Relaxed structures from a DFT study of these cases:
- C on O's site with added H near the interface of amorphous HfO2 on amorphous In3GaZn2O8
- C on O's site near the interface of amorphous HfO2 on amorphous In3GaZn2O8

They can include metastable forms and reference structures, such as a clean host or a free molecule. Learned potentials proposed many of the starting structures, and made any amorphous part.

A periodic cell (CGa10Hf40In30O159Zn20, charge +4), relaxed in HSE06:
260
Lattice="11 0 0 0 11 0 0 0 26.6804" pbc="T T T"
In 1.737 9.249 0.282
O 4.384 5.787 0.359
O 5.072 0.013 0.547
Ga 0.848 4.071 0.751
O 3.491 8.29 0.758
In 9.661 1.813 0.937
O 10.524 5.384 0.912
Zn 5.054 1.87 1.112
O 0.438 7.774 1.136
O 7.041 5.314 1.433
Zn 6.93 7.408 1.444
O 7.457 9.66 1.487
O 8.887 7.354 1.625
In 9.648 9.4 1.788
O 0.619 2.595 1.919
O 0.732 10.2 1.929
In 1.912 0.937 1.97
O 1.968 5.064 1.962
In 4.855 9.523 1.986
In 3.674 6.537 2.124
Zn 7.224 0.41 2.272
In 8.91 5.244 2.324
Zn 5.911 4.133 2.404
Ga 0.758 6.445 2.41
O 9.266 0.409 2.455
O 3.572 2.145 2.47
O 6.44 2.281 2.49
O 9.197 3.198 2.775
O 5.396 7.632 2.782
O 3.13 10.41 2.988
Zn 3.026 3.822 3.26
O 2.129 7.319 3.344
O 4.614 5.043 3.477
O 10.525 5.903 3.649
O 5.777 10.704 3.573
In 1.569 9.228 3.73
Zn 4.232 0.86 3.876
Zn 7.765 2.433 3.9
O 10.308 9.107 3.91
In 0.024 3.376 3.966
O 7.936 5.612 4.241
O 0.714 1.295 4.302
In 9.981 0.147 4.462
In 5.803 6.575 4.636
In 9.252 7.378 4.577
O 1.854 4.002 4.769
O 8.032 0.661 4.863
O 7.308 8.073 4.884
In 6.638 9.906 5.299
O 3.54 1.321 5.58
O 7.073 3.077 5.627
O 9.835 3.651 5.663
Ga 8.108 4.62 5.819
O 3.898 6.983 5.768
O 1.892 9.359 5.829
In 2.646 5.34 6.114
In 1.575 1.048 6.223
O 6.346 5.479 6.323
O 10.64 0.063 6.516
O 10.022 7.76 6.466
O 4.818 9.734 6.505
Ga 3.397 8.534 6.614
In 7.66 1.389 6.802
Zn 5.475 3.579 6.775
Zn 0.219 9.192 6.878
Ga 4.338 0.461 7.002
O 7.509 10.335 7.151
O 3.779 4.229 7.413
O 5.674 1.574 7.503
In 10.763 4.016 7.526
O 8.832 5.169 7.526
O 1.101 5.603 7.455
O 0.83 2.23 7.895
Ga 9.259 6.959 7.871
O 2.806 0.329 8.001
Zn 6.343 6.123 8.08
O 8.921 2.179 8.182
O 2.989 8.17 8.431
O 7.644 7.485 8.521
In 10.334 0.646 8.579
O 6.234 3.94 8.671
O 0.382 9.78 8.811
Zn 1.49 6.79 8.971
In 7.164 9.441 8.962
Zn 2.227 2.014 9.257
In 8.151 3.84 9.31
O 10.458 7.098 9.295
In 4.234 4.523 9.432
Zn 5.825 1.919 9.503
In 2.357 9.907 9.567
O 10.16 4.385 9.687
O 9.011 10.091 9.729
O 5.47 6.227 9.806
O 4.032 2.518 9.911
O 6.335 0.1 10.028
O 2.782 5.901 10.229
Ga 10.446 8.877 10.291
In 4.097 7.568 10.549
O 10.234 1.275 10.604
O 2.1 0.627 10.703
O 7.441 2.505 10.795
Ga 9.814 6.051 10.786
O 1.29 8.232 10.797
O 6.222 8.703 10.807
In 8.246 0.588 11.043
O 1.64 3.165 11.037
O 8.092 5.205 11.133
O 3.767 9.503 11.106
O 9.09 7.739 11.312
In 10.638 3.238 11.356
In 6.995 6.924 11.438
Ga 5.41 10.309 11.551
Zn 0.619 0.443 11.882
In 3.455 1.961 11.904
In 2.061 4.963 11.98
O 10.922 5.429 12.125
O 10.687 9.769 12.137
O 3.921 4.048 12.226
Zn 7.321 3.649 12.323
O 5.328 1.056 12.377
O 5.028 6.827 12.505
O 7.704 10.563 12.773
In 1.177 8.357 12.866
C 9.621 2.299 13.036
In 9.002 8.877 13.112
Ga 4.797 5.181 13.306
O 2.33 0.978 13.437
O 10.389 1.326 13.411
O 8.46 2.391 13.481
O 2.115 6.467 13.481
O 5.123 9.93 13.61
O 7.479 7.549 13.678
O 6.372 4.366 13.76
O 1.029 3.835 13.911
Zn 5.638 8.107 13.92
O 10.51 7.617 13.962
Hf 6.328 0.469 14.227
Hf 0.134 5.685 14.284
Zn 3.29 10.449 14.289
O 2.275 8.777 14.612
Hf 1.171 2.035 14.781
O 5.13 1.964 15.079
O 4.179 5.294 15.056
O 9.411 5.215 15.18
Zn 7.932 6.592 15.313
O 8.033 0.201 15.4
Zn 9.857 0.422 15.421
Hf 3.039 6.998 15.4
O 0.633 10.902 15.42
O 4.833 7.979 15.663
O 10.441 2.316 15.783
Hf 5.725 3.9 15.753
O 1.271 6.042 15.959
O 2.448 2.435 16.217
O 5.815 10.822 16.204
O 7.412 2.729 16.315
O 3.133 10.748 16.265
O 6.784 5.451 16.42
Hf 9.198 3.699 16.543
Hf 1.47 9.726 16.772
Hf 4.332 1.239 16.886
O 7.659 7.935 16.901
Hf 5.797 8.933 17.177
Hf 7.687 0.862 17.322
O 2.528 7.856 17.299
O 4.665 3.39 17.355
O 10.786 8.206 17.377
O 0.124 4.207 17.584
O 9.485 10.718 17.604
Hf 1.978 3.339 17.94
Hf 0.844 6.537 17.933
O 8.701 4.779 18.13
O 9.161 2.118 18.231
Hf 9.03 8.79 18.293
O 5.915 1.266 18.358
Hf 7.06 6.041 18.358
O 5.362 7.415 18.45
O 4.507 9.884 18.526
O 7.221 10.015 18.475
O 1.286 10.696 18.489
O 3.321 1.894 18.687
O 2.248 5.151 18.802
O 0.828 2.167 19.087
Hf 10.453 0.585 19.252
O 6.006 4.803 19.337
Hf 5.226 3.015 19.5
Hf 10.07 3.719 19.466
O 8.362 7.224 19.462
Hf 3.712 8.152 19.506
O 10.718 5.888 19.571
O 1.553 7.67 19.712
O 10.048 9.494 19.923
Hf 5.888 10.709 20.046
Hf 2.494 0.686 20.134
O 6.813 2.441 20.526
O 4.503 1.029 20.738
O 9.819 1.97 20.693
O 8.683 4.536 20.682
O 3.646 6.56 20.743
O 2.699 9.713 20.749
Hf 1.561 5.745 20.771
O 5.062 9.034 20.93
O 0.612 0.196 21.001
O 0.489 3.986 21.054
O 4.295 3.701 21.19
Hf 9.302 6.362 21.167
Hf 0.693 9.083 21.212
O 7.347 10.622 21.344
O 2.285 1.928 21.738
O 0.138 6.988 21.887
Hf 7.509 3.486 22.008
Hf 0.29 2.129 22.128
O 8.044 7.617 22.099
Hf 4.431 5.492 22.323
O 6.44 5.207 22.412
O 2.274 5.622 22.629
Hf 4.158 2.149 22.693
Hf 3.894 9.143 22.658
Hf 8.209 9.532 22.675
O 1.957 8.574 22.833
O 10.229 9.407 22.773
O 4.223 0.036 23.139
O 8.896 5.364 23.06
O 6.214 2.355 23.254
O 8.934 2.613 23.264
O 4.801 7.389 23.307
O 0.601 0.675 23.725
O 4.065 4.033 23.688
O 0.451 3.249 23.831
Hf 7.298 6.587 23.828
Hf 1.375 6.891 23.898
O 8.636 10.911 24.245
O 7.303 8.642 24.278
O 3.218 1.808 24.575
Hf 9.743 4.215 24.56
Hf 7.555 1.694 24.676
Hf 10.524 10.244 24.7
O 10.954 5.914 24.925
O 3.744 9.205 24.874
O 6.154 0.194 24.951
O 5.776 5.814 25.006
O 2.828 6.322 25.107
Hf 4.148 0.119 25.294
Hf 1.194 1.894 25.274
O 0.608 8.508 25.259
O 8.048 3.51 25.462
O 8.448 6.236 25.491
Hf 4.523 7.403 25.626
Hf 3.861 4.353 25.652
Hf 7.317 9.896 26.093
O 10.875 0.551 26.198
O 10.609 3.114 26.209
O 9.318 9.143 26.228
O 2.178 3.502 26.291
Zn 6.78 4.684 26.309
O 5.275 3.205 26.446
Hf 10.052 7.107 26.384
O 2.404 0.301 26.539
O 7.973 0.961 26.628
O 6.07 8.31 26.577

A periodic cell (CGa10Hf40In30O159Zn20, charge +3, net moment 1 μB), relaxed in HSE06:
260
Lattice="11 0 0 0 11 0 0 0 26.6804" pbc="T T T"
O 4.389 5.783 0.345
In 1.744 9.233 0.253
O 5.065 0.019 0.534
Ga 0.858 4.065 0.736
O 3.499 8.286 0.745
In 9.677 1.807 0.925
O 10.533 5.38 0.913
Zn 5.058 1.874 1.085
O 0.447 7.77 1.123
O 7.054 5.318 1.43
Zn 6.94 7.409 1.427
O 7.454 9.651 1.469
O 8.897 7.353 1.617
In 9.647 9.397 1.771
In 1.925 0.928 1.914
O 0.631 2.586 1.913
O 1.98 5.07 1.936
O 0.731 10.199 1.899
In 4.869 9.521 1.961
In 3.68 6.541 2.108
Zn 7.227 0.425 2.208
In 8.92 5.249 2.328
O 9.262 0.405 2.45
O 3.575 2.139 2.442
Zn 5.909 4.138 2.376
Ga 0.762 6.441 2.395
O 6.439 2.287 2.478
O 9.201 3.198 2.774
O 5.402 7.633 2.774
O 3.132 10.408 2.957
Zn 3.029 3.822 3.215
O 2.13 7.324 3.331
O 4.619 5.043 3.46
O 5.786 10.713 3.547
O 10.535 5.914 3.648
In 1.56 9.236 3.695
Zn 4.232 0.857 3.842
Zn 7.759 2.436 3.891
O 10.308 9.106 3.897
In 0.016 3.353 3.974
O 7.955 5.617 4.249
O 0.684 1.27 4.305
In 9.96 0.126 4.467
In 5.808 6.581 4.629
In 9.271 7.379 4.587
O 1.855 3.987 4.713
O 8.028 0.674 4.869
O 7.326 8.084 4.858
In 6.641 9.909 5.271
O 3.527 1.274 5.558
O 7.075 3.097 5.622
O 9.842 3.656 5.676
O 3.86 6.967 5.738
Ga 8.129 4.631 5.832
O 1.873 9.428 5.801
In 2.604 5.32 6.073
In 1.569 0.951 6.185
O 6.359 5.519 6.325
O 10.05 7.771 6.479
O 4.803 9.695 6.455
O 10.614 0.037 6.551
Ga 3.357 8.52 6.583
Zn 5.485 3.638 6.74
In 7.66 1.41 6.803
Zn 0.244 9.192 6.933
Ga 4.367 0.422 6.953
O 7.426 10.369 7.151
O 3.739 4.168 7.349
O 1.059 5.551 7.415
O 5.647 1.599 7.478
In 10.734 3.957 7.593
O 8.852 5.175 7.551
O 0.869 2.177 7.878
Ga 9.277 6.958 7.877
O 2.859 0.273 8.003
O 8.949 2.251 8.133
Zn 6.33 6.153 8.118
O 2.852 8.171 8.348
O 7.649 7.522 8.455
In 10.325 0.694 8.601
O 6.207 4.048 8.638
Zn 1.497 6.734 8.914
O 0.387 9.798 8.907
In 7.111 9.44 8.968
Zn 2.376 1.921 9.064
In 8.148 3.874 9.342
In 4.201 4.562 9.347
O 10.508 7.144 9.308
Zn 5.773 1.891 9.429
In 2.376 9.912 9.618
O 8.958 10.184 9.656
O 10.224 4.306 9.79
O 5.287 6.35 9.775
O 3.985 2.555 9.943
O 6.321 0.099 10.034
O 2.626 5.669 10.19
Ga 10.25 8.91 10.213
O 10.14 1.369 10.607
O 7.3 2.489 10.646
O 2.041 0.798 10.696
In 3.856 7.541 10.705
Ga 9.787 6.022 10.757
O 8.053 5.314 10.892
O 1.789 8.12 10.884
O 6.351 8.707 10.869
O 3.905 9.647 11.006
In 8.22 0.649 11.084
O 9.06 7.751 11.248
In 6.898 6.856 11.444
Ga 5.544 10.267 11.584
In 10.437 3.154 11.726
Zn 0.527 0.418 11.816
In 3.522 1.82 11.936
O 10.776 9.628 11.931
In 1.841 4.847 11.971
O 10.82 5.533 12.201
Zn 6.435 3.01 12.255
O 3.701 3.948 12.258
O 5.499 1.195 12.375
O 4.921 6.824 12.516
O 7.783 10.507 12.757
In 1.228 8.301 12.863
In 9.02 8.809 13.054
O 10.816 1.403 13.258
C 8.863 3.144 13.265
Ga 4.568 5.173 13.307
O 8.005 2.18 13.365
O 2.121 6.412 13.486
O 5.24 9.987 13.546
O 2.599 0.987 13.558
O 6.141 4.281 13.59
O 7.489 7.488 13.666
O 1.034 3.886 13.881
Zn 5.678 8.12 13.91
O 10.543 7.669 13.966
O 9.031 3.979 14.18
Hf 6.484 0.52 14.276
Hf 0.084 5.699 14.363
Zn 3.414 10.408 14.36
O 2.303 8.782 14.606
Hf 1.201 2.023 14.707
Zn 9.886 0.638 14.883
O 5.178 1.948 15.056
O 4.2 5.317 15.108
O 8.172 0.164 15.38
Zn 8.047 6.699 15.369
Hf 3.061 7.01 15.421
O 0.603 10.94 15.441
O 4.856 8.034 15.632
Hf 5.789 3.88 15.68
O 10.493 2.369 15.768
O 9.693 5.702 15.792
O 1.363 5.989 15.964
O 2.497 2.433 16.22
O 5.903 10.828 16.176
O 7.459 2.677 16.28
O 6.909 5.394 16.335
O 3.172 10.726 16.31
Hf 9.218 3.766 16.466
Hf 1.435 9.752 16.741
Hf 4.37 1.258 16.862
O 7.651 7.942 16.918
Hf 5.808 8.946 17.181
Hf 7.787 0.849 17.308
O 4.779 3.378 17.311
O 2.536 7.85 17.304
O 10.811 8.225 17.377
O 0.112 4.189 17.611
O 9.499 10.673 17.675
Hf 1.956 3.318 17.914
Hf 0.805 6.505 17.88
O 9.208 2.083 18.229
O 8.625 4.647 18.181
O 5.964 1.251 18.342
Hf 7.071 6.002 18.311
Hf 9.046 8.774 18.299
O 5.345 7.389 18.397
O 4.525 9.879 18.529
O 7.231 9.991 18.481
O 1.307 10.677 18.496
O 3.365 1.927 18.677
O 2.238 5.14 18.778
O 0.86 2.13 19.097
Hf 10.477 0.556 19.249
O 5.992 4.824 19.34
Hf 10.044 3.679 19.443
O 8.347 7.172 19.44
Hf 5.26 3.008 19.458
Hf 3.698 8.132 19.453
O 10.702 5.876 19.552
O 1.543 7.652 19.7
O 10.051 9.436 19.959
Hf 5.911 10.698 20.027
Hf 2.517 0.676 20.096
O 6.833 2.442 20.516
O 4.522 1.017 20.721
O 9.831 1.938 20.698
O 8.716 4.512 20.722
Hf 1.557 5.729 20.73
O 3.649 6.556 20.715
O 2.719 9.693 20.729
O 5.083 9.016 20.909
O 0.642 0.173 20.999
O 0.501 3.967 21.034
Hf 9.307 6.352 21.141
O 4.324 3.683 21.171
Hf 0.716 9.061 21.193
O 7.362 10.624 21.345
O 2.309 1.913 21.715
O 0.142 6.967 21.884
Hf 7.505 3.479 22.004
Hf 0.32 2.121 22.092
O 8.05 7.613 22.083
Hf 4.435 5.476 22.276
O 6.446 5.203 22.404
O 2.284 5.607 22.596
Hf 3.915 9.127 22.616
Hf 4.173 2.136 22.662
Hf 8.23 9.523 22.656
O 1.978 8.551 22.818
O 10.246 9.396 22.777
O 4.239 0.019 23.12
O 8.899 5.372 23.074
O 6.219 2.343 23.259
O 8.925 2.61 23.27
O 4.818 7.374 23.292
O 0.619 0.665 23.713
O 4.073 4.027 23.664
O 0.454 3.237 23.813
Hf 7.301 6.584 23.808
Hf 1.38 6.869 23.86
O 8.645 10.905 24.245
O 7.318 8.639 24.264
Hf 9.748 4.204 24.543
O 3.229 1.799 24.555
Hf 7.562 1.692 24.673
Hf 10.538 10.239 24.682
O 6.165 0.184 24.946
O 10.963 5.902 24.919
O 3.752 9.194 24.859
O 5.786 5.805 24.999
O 2.837 6.309 25.083
Hf 1.204 1.892 25.25
O 0.614 8.497 25.242
Hf 4.156 0.106 25.265
O 8.068 3.499 25.477
O 8.444 6.245 25.496
Hf 3.875 4.35 25.625
Hf 4.528 7.393 25.599
Hf 7.33 9.88 26.067
O 10.881 0.558 26.184
O 10.627 3.115 26.201
O 9.332 9.139 26.221
O 2.197 3.492 26.281
Zn 6.804 4.696 26.298
O 5.294 3.212 26.432
Hf 10.061 7.098 26.368
O 2.408 0.286 26.511
O 7.974 0.952 26.637
O 6.073 8.305 26.56

A periodic cell (CGa10Hf40In30O159Zn20, charge +2), relaxed in HSE06:
260
Lattice="11 0 0 0 11 0 0 0 26.6804" pbc="T T T"
O 4.384 5.785 0.34
In 1.738 9.234 0.252
O 5.056 0.024 0.532
Ga 0.853 4.067 0.738
O 3.494 8.289 0.739
In 9.669 1.81 0.927
O 10.529 5.383 0.912
Zn 5.057 1.877 1.091
O 0.437 7.775 1.12
O 7.051 5.318 1.426
Zn 6.931 7.407 1.421
O 7.446 9.657 1.466
O 8.887 7.355 1.599
In 9.637 9.4 1.771
In 1.923 0.934 1.912
O 0.627 2.588 1.913
O 1.973 5.074 1.936
O 0.724 10.206 1.894
In 4.864 9.525 1.96
In 3.672 6.543 2.102
Zn 7.222 0.423 2.23
In 8.916 5.257 2.331
O 3.572 2.146 2.446
Zn 5.908 4.141 2.38
Ga 0.755 6.447 2.394
O 9.255 0.409 2.453
O 6.444 2.292 2.476
O 9.2 3.205 2.77
O 5.396 7.636 2.763
O 3.126 10.413 2.949
Zn 3.026 3.828 3.228
O 2.124 7.338 3.316
O 4.614 5.048 3.45
O 5.778 10.717 3.549
O 10.526 5.931 3.646
In 1.547 9.246 3.69
Zn 4.219 0.856 3.851
Zn 7.76 2.448 3.897
O 10.293 9.111 3.886
In 0.013 3.354 3.982
O 7.946 5.63 4.243
O 0.677 1.275 4.31
In 9.951 0.129 4.477
In 5.792 6.599 4.627
In 9.262 7.388 4.601
O 1.847 4.011 4.716
O 7.315 8.103 4.84
O 8.019 0.686 4.875
In 6.633 9.924 5.288
O 3.511 1.293 5.556
O 7.061 3.111 5.617
O 9.828 3.658 5.67
O 3.843 6.985 5.709
Ga 8.111 4.649 5.832
O 1.86 9.448 5.78
In 2.594 5.335 6.099
In 1.555 0.961 6.202
O 6.34 5.539 6.314
O 4.784 9.721 6.435
O 10.602 0.035 6.546
O 10.049 7.785 6.479
Ga 3.344 8.537 6.562
Zn 5.476 3.657 6.747
In 7.646 1.43 6.814
Ga 4.348 0.444 6.958
Zn 0.256 9.191 6.952
O 7.408 10.389 7.165
O 3.74 4.196 7.363
O 1.043 5.568 7.424
O 5.633 1.616 7.48
O 8.834 5.199 7.524
In 10.713 3.972 7.598
O 0.848 2.184 7.885
Ga 9.28 6.967 7.884
O 2.838 0.284 7.999
O 8.94 2.263 8.14
Zn 6.332 6.164 8.12
O 2.819 8.188 8.304
O 7.644 7.545 8.425
In 10.295 0.679 8.596
O 6.217 4.08 8.622
Zn 1.495 6.746 8.945
O 0.376 9.8 8.901
In 7.109 9.448 8.992
Zn 2.332 1.918 9.106
O 10.494 7.162 9.316
Zn 5.757 1.877 9.439
In 8.138 3.894 9.372
In 4.222 4.563 9.375
In 2.376 9.895 9.618
O 10.187 4.362 9.737
O 8.942 10.198 9.667
O 5.317 6.361 9.793
O 3.974 2.544 9.931
O 6.322 0.105 10.052
O 2.67 5.703 10.184
Ga 10.223 8.913 10.212
O 10.153 1.316 10.599
O 7.255 2.501 10.629
O 2.062 0.754 10.714
In 3.864 7.52 10.747
Ga 9.794 6.028 10.797
O 1.804 8.124 10.859
O 6.364 8.712 10.886
O 8.063 5.302 10.955
O 3.924 9.631 10.987
In 8.224 0.696 11.131
O 9.019 7.762 11.248
In 6.91 6.861 11.464
In 10.709 3.091 11.563
Ga 5.547 10.261 11.587
Zn 0.555 0.355 11.838
In 3.534 1.843 11.946
In 1.824 4.704 11.882
O 10.78 9.585 11.921
O 3.784 3.965 12.214
O 10.938 5.812 12.207
Zn 6.498 3.038 12.296
O 5.526 1.205 12.407
O 4.945 6.823 12.538
In 1.188 8.171 12.835
O 7.778 10.512 12.78
C 9.085 3.19 13.109
In 9.034 8.809 13.071
O 8.197 2.247 13.192
O 10.861 1.331 13.286
Ga 4.56 5.174 13.322
O 2.192 6.361 13.488
O 5.213 9.968 13.546
O 2.632 1.013 13.582
O 6.156 4.288 13.636
O 7.489 7.5 13.685
Zn 5.674 8.11 13.927
O 1.074 3.905 14.035
O 9.212 4.019 14.05
O 10.531 7.725 14.061
Hf 6.448 0.479 14.277
Hf 0.083 5.67 14.324
Zn 3.361 10.382 14.342
O 2.286 8.753 14.592
Hf 1.192 2.027 14.715
Zn 9.883 0.612 14.861
O 5.194 1.939 15.081
O 4.2 5.296 15.129
O 8.155 0.192 15.374
Zn 8.06 6.701 15.368
Hf 3.049 6.988 15.405
O 0.588 10.916 15.482
O 4.849 8.017 15.646
Hf 5.788 3.884 15.693
O 10.472 2.328 15.784
O 9.684 5.688 15.777
O 1.342 6.022 15.966
O 2.503 2.381 16.25
O 5.889 10.799 16.177
O 7.48 2.701 16.265
O 6.892 5.412 16.343
O 3.175 10.693 16.311
Hf 9.244 3.77 16.427
Hf 1.435 9.732 16.74
Hf 4.353 1.242 16.857
O 7.65 7.941 16.927
Hf 5.803 8.931 17.183
Hf 7.79 0.857 17.299
O 4.763 3.374 17.327
O 2.545 7.829 17.337
O 10.806 8.218 17.402
O 0.119 4.173 17.604
O 9.489 10.666 17.675
Hf 1.964 3.305 17.917
Hf 0.81 6.505 17.873
O 9.2 2.066 18.248
O 8.632 4.632 18.163
O 5.963 1.249 18.332
Hf 7.077 5.988 18.31
Hf 9.039 8.77 18.301
O 5.348 7.38 18.413
O 4.52 9.872 18.537
O 7.227 9.99 18.485
O 1.304 10.663 18.509
O 3.365 1.916 18.692
O 2.236 5.13 18.788
O 0.859 2.123 19.102
Hf 10.474 0.546 19.246
O 6.001 4.809 19.345
Hf 5.254 2.996 19.449
Hf 10.039 3.668 19.429
O 8.35 7.162 19.443
Hf 3.688 8.123 19.438
O 10.701 5.862 19.553
O 1.533 7.647 19.718
O 10.039 9.435 19.971
Hf 5.912 10.693 20.023
Hf 2.512 0.663 20.096
O 6.827 2.425 20.517
O 4.521 1.01 20.725
O 9.829 1.93 20.702
O 8.712 4.502 20.714
Hf 1.551 5.72 20.726
O 3.645 6.553 20.715
O 2.719 9.684 20.735
O 5.087 9.015 20.913
O 0.64 0.167 21.004
O 0.494 3.96 21.04
Hf 9.307 6.34 21.134
O 4.321 3.679 21.17
Hf 0.712 9.055 21.19
O 7.358 10.622 21.351
O 2.308 1.908 21.715
O 0.135 6.959 21.891
Hf 7.501 3.471 21.994
Hf 0.318 2.118 22.085
O 8.05 7.605 22.081
Hf 4.431 5.471 22.268
O 6.442 5.197 22.4
O 2.281 5.601 22.596
Hf 3.914 9.124 22.606
Hf 4.168 2.131 22.656
Hf 8.23 9.516 22.651
O 1.975 8.547 22.82
O 10.245 9.39 22.783
O 4.232 0.016 23.12
O 8.894 5.365 23.071
O 6.214 2.341 23.259
O 8.918 2.607 23.269
O 4.814 7.37 23.292
O 0.617 0.662 23.716
O 4.069 4.025 23.662
O 0.445 3.233 23.813
Hf 7.297 6.58 23.802
Hf 1.374 6.866 23.853
O 8.639 10.901 24.242
O 7.315 8.635 24.26
Hf 9.742 4.203 24.54
O 3.224 1.799 24.554
Hf 7.559 1.691 24.668
Hf 10.533 10.239 24.68
O 6.159 0.182 24.944
O 10.958 5.899 24.918
O 3.748 9.193 24.858
O 5.784 5.803 24.997
O 2.832 6.307 25.08
Hf 1.197 1.893 25.249
O 0.608 8.496 25.241
Hf 4.15 0.105 25.262
O 8.063 3.497 25.476
O 8.441 6.242 25.489
Hf 3.87 4.35 25.622
Hf 4.523 7.393 25.592
Hf 7.327 9.882 26.064
O 10.873 0.561 26.184
O 10.621 3.117 26.202
O 9.327 9.141 26.219
O 2.191 3.494 26.28
Zn 6.797 4.692 26.296
O 5.287 3.211 26.431
Hf 10.055 7.099 26.364
O 2.401 0.287 26.509
O 7.972 0.952 26.629
O 6.068 8.307 26.554
